DFT results

* AgBI$_{4}$ in I-4: r2SCANh ΔE$_{f}$ -0.20 eV atom⁻¹
* CoBe$_{3}$O in P-4m2: PBEsol density ρ 4.33 g/cm^3, energy relative to competing phases 162 meV/atom, DOS at the Fermi level 0.26 per eV per atom
* Na$_{2}$Pb in Cmcm: the learned potential PET-MAD, at its own relaxed structure and not DFT's volume V after geometry optimisation with a machine-learned force field 27.94 Å³/atom, MLIP formation energy (MLIP-relaxed structures) -0.249 eV atom⁻¹, MLIP energy above competing phases (MLIP-relaxed structures) 14 meV/atom
* Li$_{2}$ScGa in F-43m: r2SCAN density ρ 3.09 g/cm^3, energy relative to competing phases 42 meV/atom, cohesion energy 2.81 eV atom⁻¹, DOS at the Fermi level 0.11 per eV per atom
* InGa$_{2}$Ge$_{3}$ in Cm: r2SCAN ΔE$_{f}$ 0.04 eV atom⁻¹
* CsFe$_{2}$P$_{4}$ in Fddd: r2SCAN theoretical bandgap 0.00 eV
* GeSiS4 in I-4: HSE06 theoretical minimum direct band gap 3.81 eV
* Cs4(CN)Br3 in R3m: r2SCAN ΔE$_{f}$ -1.47 eV atom⁻¹
* BaTi$_{2}$O$_{4}$ in P-1: r2SCAN+U volume per atom 14.5 Å³/atom
* Sc$_{3}$N in I4/mmm: r2SCAN volume per atom 18.1 Å³/atom
* Fe$_{2}$(P$_{2}$O$_{7}$)Cl$_{2}$ in C2: r2SCAN theoretical bandgap 2.15 eV
* TiIr$_{3}$O$_{8}$ in P2: r2SCAN ΔE$_{f}$ -1.44 eV atom⁻¹